DFT results

compound & space group & case & theory & remark & result \\
\hline
CoAlSi & P2$_{1}$/m & at 6 GPa & DFT (PBEsol) & - & lowest ω$_{opt}$(Γ) (< 0 if imaginary) 183.2 1/cm \\
iron monotelluride & P6$_{3}$/mmc & - & DFT (r2SCAN) & doubtful & lowest ω$_{opt}$(Γ) (< 0 if imaginary) 65.76 1/cm \\
magnesium germanium nitride & P3m1 & - & DFT (PBEsol) & - & lowest ω$_{opt}$(Γ) (< 0 if imaginary) 157.4 1/cm \\
LaN$_{2}$ & I4/mmm & - & DFT (PBEsol) & - & lowest ω$_{opt}$(Γ) (< 0 if imaginary) 97.68 1/cm \\
NiCu$_{2}$ & P$\bar{3}$m1 & +2.25% uniaxial strain along [11-20] & DFT (r2SCAN) & - & lowest ω$_{opt}$(Γ) (< 0 if imaginary) 104.3 1/cm \\
ordered Cs$_{0.5}$K$_{0.5}$HI$_{2}$ & I422 & - & DFT (PBEsol) & - & lowest ω$_{opt}$(Γ) (< 0 if imaginary) 19.74 1/cm; mean clamped-ion dielectric constant 3.489; polarization-averaged long-wavelength refractive index 1.868; birefringence Δn (n$_{e}$ − n$_{o}$) -0.276 \\
CaAgSeCl & R$\bar{3}$m & - & DFT (LDA) & - & lowest ω$_{opt}$(Γ) (< 0 if imaginary) 52.22 1/cm \\
K$_{2}$InBr$_{5}$ & C2 & - & CAM-B3LYP+SOC & - & lowest ω$_{opt}$(Γ) (< 0 if imaginary) 30.69 1/cm \\
AsP & P$\bar{3}$m1 & at 6 GPa & rVV10 & - & lowest ω$_{opt}$(Γ) (< 0 if imaginary) 56.70 1/cm \\
ScInGaN$_{3}$ & P3m1 & - & DFT (PBEsol) & - & lowest ω$_{opt}$(Γ) (< 0 if imaginary) 110.2 1/cm; mean clamped-ion dielectric constant 9.442; average lattice thermal conductivity at 300 K 6.068 W/(m·K); κ$_{lat}$ ⊥ c at 300 K 6.307 W/(m·K); c-axis κ$_{lat}$ at 300 K 5.590 W/(m·K); Tr(κ$_{L}$)/3 at 300 K with zero isotopic mass variance 6.079 W/(m·K) \\
BeZn$_{3}$Te$_{4}$ & P$\bar{4}$3m & -1.5% biaxial strain in the (001) plane & BLYP+D3(BJ)-ATM & - & lowest ω$_{opt}$(Γ) (< 0 if imaginary) 51.26 1/cm; mean clamped-ion dielectric constant 8.358; polarization-averaged long-wavelength refractive index 2.891; birefringence Δn (n$_{e}$ − n$_{o}$) 0.038 \\
barium acetylide & C2/m & - & PET-MAD-S 1.6+D3(BJ) (machine-learned potential) & - & lowest ω$_{opt}$(Γ) (< 0 if imaginary) 45.05 1/cm \\
Ta$_{4}$TiW$_{5}$ & P4/mmm & - & DFT (r2SCAN) & - & lowest ω$_{opt}$(Γ) (< 0 if imaginary) 37.60 1/cm \\
Ta$_{3}$AlC$_{2}$ & P6$_{3}$/mmc & +0.5% uniaxial strain along [1-100] & DFT (PBEsol) & - & lowest ω$_{opt}$(Γ) (< 0 if imaginary) 49.72 1/cm \\
ordered Ge$_{0.5}$Si$_{2}$Sn$_{0.5}$C$_{2}$ & I$\bar{4}$ & - & DFT (r2SCAN) & - & lowest ω$_{opt}$(Γ) (< 0 if imaginary) 178.8 1/cm; average lattice thermal conductivity at 300 K 77.92 W/(m·K); κ$_{lat}$ ⊥ c at 300 K 78.40 W/(m·K); c-axis κ$_{lat}$ at 300 K 76.97 W/(m·K); Tr(κ$_{L}$)/3 at 300 K with zero isotopic mass variance 87.38 W/(m·K) \\
ordered CuIn$_{0.5}$Al$_{0.5}$SSe & C2 & - & hybrid DFT (HSE06) & - & lowest ω$_{opt}$(Γ) (< 0 if imaginary) 62.91 1/cm \\
ScAlN2 & P-4m2 & at 8 GPa & DFT (PBEsol) & - & lowest ω$_{opt}$(Γ) (< 0 if imaginary) 266.0 1/cm; average lattice thermal conductivity at 300 K 85.61 W/(m·K); κ$_{lat}$ ⊥ c at 300 K 102.2 W/(m·K); c-axis κ$_{lat}$ at 300 K 52.40 W/(m·K); Tr(κ$_{L}$)/3 at 300 K with zero isotopic mass variance 85.68 W/(m·K) \\
BeMn$_{4}$Se$_{2}$Te$_{3}$ & Cm & on the lattice of BeCd4Se2Te3 & DFT (PBEsol) & - & lowest ω$_{opt}$(Γ) (< 0 if imaginary) 40.72 1/cm \\
BaAg$_{2}$F$_{8}$ & I422 & - & DFT (PBEsol) & - & lowest ω$_{opt}$(Γ) (< 0 if imaginary) 12.07 1/cm; mean clamped-ion dielectric constant 2.592; polarization-averaged long-wavelength refractive index 1.610 \\
ordered K$_{0.5}$Li$_{2.5}$H$_{2}$At & C222 & - & PET-MAD-S 1.6 (machine-learned potential) & - & lowest ω$_{opt}$(Γ) (< 0 if imaginary) -218.3 1/cm \\
CoPd$_{3}$ & P4/mmm & -2% biaxial strain in the (001) plane & SOGGA & - & lowest ω$_{opt}$(Γ) (< 0 if imaginary) 114.8 1/cm \\
ordered Cd$_{0.6}$Zn$_{0.4}$Te & R3m & - & PET-OMat-S (machine-learned potential) & - & lowest ω$_{opt}$(Γ) (< 0 if imaginary) 22.48 1/cm \\
Co2HfGa & P4/mmm & +3% biaxial strain in the (001) plane & DFT (PBEsol) & - & lowest ω$_{opt}$(Γ) (< 0 if imaginary) 115.2 1/cm \\
hexagonal cadmium telluride & - & - & hybrid DFT (HSE06) & - & lowest ω$_{opt}$(Γ) (< 0 if imaginary) 30.34 1/cm \\
LaFBr2 & P63/mmc & +1.5% uniaxial strain along [11-20], other dimensions held & PBEsol+D3(BJ) & doubtful: it relaxed to a cell whose proportions differ from the given one's by over 8% & lowest ω$_{opt}$(Γ) (< 0 if imaginary) 26.70 1/cm \\
BiPTe$_{2}$I$_{2}$ & Pm & - & r²SCAN+D3(BJ) & - & lowest ω$_{opt}$(Γ) (< 0 if imaginary) 41.74 1/cm \\
ordered AlAs$_{0.8}$Sb$_{0.2}$ & I$\bar{4}$m2 & +0.5% uniaxial strain along [001] & DFT (PBEsol) & - & lowest ω$_{opt}$(Γ) (< 0 if imaginary) 56.92 1/cm; average lattice thermal conductivity at 300 K 32.57 W/(m·K); κ$_{lat}$ ⊥ c at 300 K 38.37 W/(m·K); Tr(κ$_{L}$)/3 at 300 K with zero isotopic mass variance 32.79 W/(m·K) \\
ordered YOBr$_{0.5}$I$_{0.5}$ & P4mm & +2.25% shear strain between [110] and [001] & HSE06+D3 & - & lowest ω$_{opt}$(Γ) (< 0 if imaginary) 54.79 1/cm \\
NbRuPdCu & Pmmm & - & hybrid DFT (HSE06) & - & lowest ω$_{opt}$(Γ) (< 0 if imaginary) 83.06 1/cm \\
Rb$_{2}$PtS$_{2}$ & Immm & - & DFT (PBEsol) & - & lowest ω$_{opt}$(Γ) (< 0 if imaginary) 59.47 1/cm; mean clamped-ion dielectric constant 5.551; polarization-averaged long-wavelength refractive index 2.356 \\
LaCu$_{2}$Ga$_{3}$ & P6/mmm & - & MACE-MPA-0 (machine-learned potential) & - & lowest ω$_{opt}$(Γ) (< 0 if imaginary) 56.99 1/cm \\
Zn$_{6}$S$_{4}$SeTe & P3m1 & - & Stillinger-Weber (force field) & - & lowest ω$_{opt}$(Γ) (< 0 if imaginary) 39.60 1/cm \\